compound  symmetry  theory  result
MoPdPt  Pmmm  r2SCAN  R at λ = 450 nm 66 %; R at λ = 550 nm 62 %; R at λ = 633 nm 59 %; R at λ = 650 nm 60 %
CsK2Au3P2  R-3m  r²SCAN+rVV10 shifted to the HSE06 gap  long-wavelength refractive index 2.85; optical permittivity ε_opt 8.11; refractive index at 589 nm 3.72; long-wavelength refractive-index anisotropy 0.301; birefringence at a wavelength of 589 nm 0.962; optical absorption edge at 1 μm⁻¹ (direct transitions only) 1.70 eV
C12H32S2Si4  P-1  r²SCAN+rVV10  mean Bader atomic volume of silicon 8.8 Å^3; mean Bader atomic volume of carbon 13.7 Å^3; mean Bader atomic volume of hydrogen 7.2 Å^3; mean Bader atomic volume of sulfur 25.5 Å^3
K2Ta2O3F6  Pnma  r²SCAN + SOC  valence-band spin splitting 0.00 meV; α (VB spin splitting) 0.00 eV Å; conduction-band spin splitting 0.00 meV; conduction-band spin-splitting coefficient α 0.00 eV Å
C8H2CdCl2O4  P21/c  r²SCAN+rVV10  elastic tensor component C46 0.4 GPa
AsP  P21/m  r²SCAN+rVV10  formation enthalpy 0.06 eV/atom
Pd2Sn  P63/mmc  r2SCAN  abs. cross section per particle volume (small sphere in water, 400–700 nm) 24 μm²/μm³; abs. cross section per particle volume (small sphere in water, 700–1350 nm) 5.6 μm²/μm³
CsZrSe2F  P21/m  HSE06  calculated minimum direct energy gap 2.08 eV; calculated band gap with SOC 1.98 eV
VO(HPO4)·4H2O  P-1  r²SCAN+U+rVV10 shifted to the HSE06 gap  optical absorption edge at 1 μm⁻¹ (direct transitions only) 4.23 eV; calculated absorption onset relative to the band gap 0.18 eV; optical absorption edge at 10 μm⁻¹ (direct transitions only) 6.61 eV; α_dir(589 nm) 0.00 per μm; limiting efficiency of a 0.5-micrometre-thick solar cell based on the direct absorption spectrum 0.0 %
SiAt4O12  P-1  r2SCAN  energy above the ground-state hull 100 meV atom⁻¹; ρ 7.34 g cm⁻³; E_form (SOC) -0.576 eV/atom
TlMnScBr6  P-31c  r²SCAN+U+rVV10  atomic volume 32.3 Å3/atom
Hf4CoCu3  Pmm2  r2SCAN  ωp 2.42 eV; rms electron group velocity at EF 2.33 ×10⁵ m/s; ρ·λ 21.8 ×10⁻¹⁶ Ω m²; minimum plasma energy ħω_p 1.91 eV; largest principal plasma frequency 3.08 eV; ρλ product along the best axis 15.0 ×10⁻¹⁶ Ω m²